Calculations on an In atom (neighbours O at 2.06, 2.15, 2.15, 2.38 and 2.40 Å; nearest metal Ga at 3.01 Å; 1.93 Å from the defect) with the most spin in its sphere at an O vacancy (charge +1; the missing O was bonded to 2 In and 1 Ga; nearest metals Ga at 1.3 Å, In at 1.9 Å, In at 2.7 Å, Ga at 3.3 Å and Zn at 3.6 Å) in low-density amorphous InGaZnO4 (5.53 g/cm³) with HSE06 on r2SCAN geometries (remark: not checked against measurements; a learned potential made the glass; this method's Ga and In couplings were 30 to 70% too small in two measured radicals; the isotropic part lacks core polarization; this form is never the stable one in HSE06) yield a ¹¹⁵In Fermi contact hyperfine coupling of 2010 MHz, a smallest-magnitude principal value of the ¹¹⁵In hyperfine tensor of 1935 MHz, a ¹¹⁵In hyperfine interaction along the principal axis of second-strongest coupling of 1936 MHz and a largest-magnitude principal value of the ¹¹⁵In hyperfine tensor of 2160 MHz.